Calculated properties

formula & space group & case & theory & result \\
\hline
YWO4 & Cmmm & - & MS-PBEl & density of states within about 0.4 eV of the Fermi level 0.393 states/eV per atom \\
Ti2AlC MAX phase & P6_3/mmc & - & revTPSS & density of states within about 0.4 eV of the Fermi level 0.388 states/eV per atom \\
Zr5BSn3 & P6_3/mcm & neutral Zr vacancy (17-fold site), relative to the pure elements, supercell of 36 atoms & MACE-MPA-0 (machine-learned potential) & formation energy 4.15 eV \\
β-W-type Nb3In & - & Nb-site Fe, substituted fraction x = 1/24 & DFT-PBEsol & density of states within about 0.4 eV of the Fermi level 1.227 states/eV per atom; spin polarisation near the Fermi level -5.42 %; largest spin moment on one atom 1.988 μB \\
ScZrInGa & P4mm & - & PET-MAD-S 1.6 (machine-learned potential) & shear modulus (Hill average) 39.93 GPa; Young's modulus (Hill average) 102.7 GPa; elastic constant C11 128.1 GPa; elastic constant C12 49.34 GPa; elastic constant C13 58.67 GPa; elastic constant C33 131.3 GPa \\
U2W & I4/mmm & neutral U vacancy, periodic cell with 27 atoms & SOGGA & density of states within about 0.4 eV of the Fermi level 2.075 states/eV per atom \\
CuIn3(110) surface & P2_1/m & 7.1 Å slab & DFT-HSE06 & calculated band gap 0.00 eV \\
TaNb2Ru5 & Pbam & Ta-site Zr, substituted fraction x = 1/4 & DFT-PBEsol & substitution energy 0.18 eV \\